Computed values

MACE-MPA-0 (machine-learned potential) gives Ga₂InAsSb₂ [I4̄m2] a volume of 24.1 Å³ per atom. GGA-PBEsol predicts that Li₉Bi₂Sb [Immm] has a density of 4.650 g/cm³, a mean distance to the nearest neighbour of 2.834 Å, a lattice constant a of 4.665 Å, a lattice constant b of 6.589 Å, a lattice constant c of 13.99 Å and a mean distance from Sb to its 8 nearest neighbours of 2.824 Å.